Calculated properties

a single Cu adatom at an A step (with a square microfacet), with W in every second site of its edge, of Cu(111) | transition-state theory on r2SCAN+rVV10 with PBEsol's prefactor (remark: this method missed its lab check on barriers; the slab's magnetism may be an artefact; the added element's arrangement is assumed) | jump rate per path over the step edge to the lower terrace at 25 °C 6.5e+06 s⁻¹ | jump rate per path over the step edge to the lower terrace at 100 °C 8.6e+07 s⁻¹ | jump rate per path over the step edge to the lower terrace at 250 °C 1.6e+09 s⁻¹ | jump rate per path over the step edge to the lower terrace at 400 °C 8.3e+09 s⁻¹
substrate-free ZrO2 film with a thickness of 3 cation layers, cut parallel to the (111) plane of the polar Pca21 crystal, polar axis along c, clean surfaces | one-shot HSE06 on r2SCAN+rVV10 orbitals and geometries (remark: not checked against measurements) | relative energy of the parent bulk polymorph, referenced to bulk monoclinic P21/c 62.4 meV per cation